Computed values

With PBE, we obtain for orthorhombic W2TeO9 (Cmmm) (remark: doubtful) a hole mass (harmonic mean over directions) of 1.696 m_e. With rev-vdW-DF2, we obtain for orthorhombic TaSi2C3 (Imm2) a volume of 11.6 Å³ per atom. With PBEsol, we obtain for rhombohedral aluminum gallium magnesium oxide (AlGaMgO4) (R3m) (at 9 GPa) a hole mass (harmonic mean over directions) of 1.062 m_e. With LAK, we obtain for cubic BaPbFeBiO6 (F-43m) a largest spin moment on one atom of 3.082 μB. With r²SCAN+rVV10, we obtain for CdCl2-type NiCl2 (R-3m) (-1% biaxial strain in the (0001) plane) a lattice constant a of 3.410 Å, a lattice constant c of 17.21 Å, a density of 3.725 g/cm³, a mean distance to the nearest neighbour of 2.378 Å, a shortest distance from Ni to its first shell of neighbours of 2.378 Å and a longest distance from Ni to its first shell of neighbours of 2.378 Å. Measurements on unstrained NiCl2 (CdCl2 type, R-3m) find a = 3.481, c = 17.3 Å (298 K). Measurements on unstrained NiCl2 (R-3m) find a density of 3.55 g/cm³. With LAK, we obtain for trigonal chromium titanium niobium nitride (CrTi4NbN6) (P-3m1) (+1% uniaxial strain along [0001]) a density of states within about 0.4 eV of the Fermi level of 0.373 states/eV per atom, a spin polarisation near the Fermi level of -1.90 % and a largest spin moment on one atom of 2.564 μB. Calculations on a sheet of HfPtS2Te2 (+1.5% uniaxial strain along a shortest lattice vector) with PBEsol yield a work function of 4.67 eV. Calculations on K3B2V3O12 (P-62m) with PBE+U yield a volume of 12.0 Å³ per atom.